Relaxed structures from a DFT study of the gas-phase reaction MoH2Cp2 + cyclo[CH2SiH2CH2SiH2] → MoH(CH2SiH2CH2SiH3)Cp2; second reactant: a molecular model of a carbosilane ring of two Si, surface modeled: a low-k organosilicate

They can include metastable forms and fragments. Learned potentials proposed many of the starting structures.

A free molecule (12 C, 20 H, 1 Mo and 2 Si atoms, singlet), relaxed in ωB97X-D3(BJ):
35
pbc="F F F"
Mo 0.325 -0.415 1.217
C 0.641 0.536 -0.801
H 1.132 -0.181 -1.476
H 1.355 1.371 -0.727
Si -0.939 1.129 -1.54
H -1.951 0.035 -1.637
H -1.558 2.205 -0.709
C -0.744 1.788 -3.295
H -1.739 1.975 -3.731
H -0.198 2.746 -3.284
Si 0.189 0.571 -4.352
H -0.007 0.814 -5.809
H 1.649 0.634 -4.073
H -0.265 -0.821 -4.066
C -0.54 0.378 3.116
H -1.241 -0.185 3.726
C -0.898 1.322 2.096
H -1.902 1.596 1.778
C 0.31 1.894 1.63
H 0.382 2.639 0.842
C 1.403 1.304 2.314
H 2.453 1.543 2.159
C 0.887 0.354 3.249
H 1.468 -0.22 3.966
C 0.88 -2.498 0.406
H 1.859 -2.732 -0.006
C -0.253 -2.077 -0.337
H -0.28 -1.904 -1.41
C -1.336 -1.862 0.547
H -2.341 -1.557 0.264
C -0.868 -2.188 1.863
H -1.476 -2.194 2.764
C 0.508 -2.577 1.785
H 1.137 -2.929 2.6
H 1.961 -0.492 0.932
